DFT results

Task: estimate the HSE06 hybrid DFT result for Cu2MgSiTe4 (I-42m) (remark: doubtful: it includes the strain energy of another functional's geometry).
Answer: formation energy -0.41 eV atom⁻¹